First-principles data

optB88-vdW//rev-vdW-DF2 gives the conversion of adsorbed N2H4 and adsorbed oxygen into adsorbed NH2NH and adsorbed OH on Ru(0001) (remark: not checked against measurements) a ΔEr (each adsorbed species calculated separately) of 0.01 eV.
DD-RSH-CAM predicts that As_{Mo} in molybdenite (MoS2) in P63/mmc, hexagonal (remark: this method missed its lab check on levels) has a ZPL energy for electron capture by the 0 charge state of 1.14 eV, a lattice relaxation energy for electron capture by the 0 charge state of 0.02 eV, a peak emission energy Eem for electron capture at charge 0 (if radiative) of 1.12 eV and a 300 K emission peak width (FWHM) for capture of a CBM electron by the 0 charge state of 0.07 eV.
DD-PBE0 on HSE06 geometries gives Sb on Hf's site in HfZrO4 in Pc (polar orthorhombic phase, Hf and Zr in alternate (001) planes, charge -2, spin 1/2, about C1 symmetry, nucleus: Hf with 7 O at 2.01 to 2.22 Å, 3.44 Å from the atom with the most spin) (remark: this charge is never the stable one; a lower, rearranged state exists) a net spin within the atom's Voronoi cell of 0.014 electrons.
LAK on r²SCAN geometries gives an O atom (bonded to 3 In; 2.96 Å from the defect) at interstitial H (charge -1; as H on metal; nearest metals In at 1.7 Å, Ga at 2.9 Å, In at 3.0 Å, In at 3.4 Å and In at 3.4 Å) in In-Ga-Zn oxide (amorphous, 3:1:2 metal atomic ratio) (remark: such values missed their lab check; a learned potential made the glass; usually not the lowest form at this charge) a nuclear quadrupole coupling constant C_Q of ¹⁷O of 5.88 MHz.
ωB97M-V//ωB97X-D3(BJ) gives gaseous Rh(CO)(N2) (name: carbonyl(dinitrogen)rhodium) (remark: not checked against measurements) an ionisation energy (vertical) of 7.67 eV and an AIE of 7.52 eV.
r²SCAN+rVV10 predicts that the reaction P=O + HF → P(F)-OH of one molecule with one P=O bond in BPSG (Si28B6P4O75 model, Si:B:P = 14:3:2) (at one 1.45 Å bond picked as typical, with the attacked P bonded to O at 1.45, O at 1.57, O at 1.57 and O at 1.58 Å, and the double bond's O to P at 1.45 Å, the 2nd of 2 such, before the molecule comes) (remark: the glass is a bond-switching model) has an atoms-in-molecules (AIM) charge on the P undergoing attack of 3.75 e and a net Bader charge on the double-bond oxygen of -1.46 e.
DFT (r2SCAN) gives LiNbO3 in R3c (LiNbO3-type structure, in shear on (0001) along [1-100], other stresses relaxed) (remark: on a coarse k-mesh that may miss the band edges) a bandgap at the r2SCAN peak stress of 3.75 eV.
r²SCAN + T-matrix and Boltzmann transport predicts that Be_{Zn} in ZnO (neutral, 1e20 defects/cm³) (remark: this method missed its lab check; the longest shear waves are probably too slow) has an avg. phonon-defect relaxation rate 1/τ_def (f = 0.5 THz) of 0.048 ns⁻¹ and an avg. phonon-defect relaxation rate 1/τ_def (f = 1 THz) of 0.55 ns⁻¹.
hybrid DFT (HSE06) predicts that F on As's site in cubic BAs in F-43m has a ZPL energy for electron capture by the +1 charge state of 1.21 eV, a lattice relaxation energy for electron capture by the +1 charge state of 0.12 eV, a mean phonon energy ħω for electron capture at q = +1 of 60 meV, a lower bound on the Huang–Rhys factor S for electron capture in charge state +1 of 2.0, a classical nonradiative multiphonon (NMP) barrier for electron capture in charge state +1 of 2.48 eV and a peak emission energy Eem for electron capture at charge +1 (if radiative) of 1.09 eV.
DFT-PBEsol gives the band of the Si-O stretch of O bonded to two Al and Si (mixed with the skeletal bend at Si bonded to three C and O; one mode per cell) at the reacting site after the step O-H* + SiMe3(NMe2) → O-SiMe3* + HNMe2 on α-Al2O3(0001) (hydroxylated, bridging OH: 15.3 nm⁻²) (1.4 nm² cell) (remark: the product may have lower forms) an average length of the bonds undergoing the stretching vibration of 1.671 angstrom.
PBE0-D3(BJ)//ωB97X-D3(BJ) gives the gas-phase dissociation RuH → Ru + H (remark: not checked against measurements; an atom's spin-orbit lowering may be too small) an energy required to break the bond at T = 0 K of 2.56 eV.
PBEsol on HSE06 geometries gives the V_{Ga}-Si_{Ga} associate in GaN (charge 0, spin 1, about C1 symmetry, nucleus: Ga with 4 N at 1.93 to 1.95 Å, 3.89 Å from the atom with the most spin) (remark: the ground state is unsure; the isotropic part lacks core polarization) a ⁶⁹Ga isotropic hyperfine coupling of -39.5 MHz and a ⁶⁹Ga anisotropic hyperfine parameter b (A∥ = a + 2b) of 1.72 MHz.
DFT (r2SCAN) gives Al at the Σ13 (510)[001] symmetric tilt grain boundary in bcc Mo (one solute atom per 0.76 nm²) (remark: not checked against measurements) a free-surface segregation energy, ΔE_seg^FS, relative to substitutional solute in bulk Mo, for the lowest-energy site on either fracture surface (negative = segregation favored) of -1.30 eV.
rev-vdW-DF2 gives CCN_ad → C2_ad + N_ad on PtSi (011) (Si-terminated, axes b < a < c) (remark: the surface itself rearranges) a transition-state C–N bond length for the bond being broken of 2.16 angstrom, a transition-state imaginary-mode wavenumber with immobile slab atoms, sign dropped of 296 cm^-1, a q_ads(TS), net Bader charge of -2.56 e and a zero-point energy correction to the forward activation energy of -0.10 eV.
rev-vdW-DF2 predicts that OH at the Se site of a free-standing CdI2-type (1T) SnSe2 monolayer (remark: depends on the cell's size; a lower bound, as the guest's own compounds aren't counted; not checked against measurements) has an E_form (neutral), Sn-rich, O from O2(g) and H from H2(g) of -2.59 eV and an E_form (neutral), Se-rich, O from O2(g) and H from H2(g) of -2.18 eV.
PBE0-D3(BJ)//ωB97X-D3(BJ) gives the gas-phase DEA reaction SbH2(SH) + e⁻ → SbH(SH) + H⁻ (remark: not checked against measurements) a thermodynamic threshold (T = 0 K) of 1.98 eV.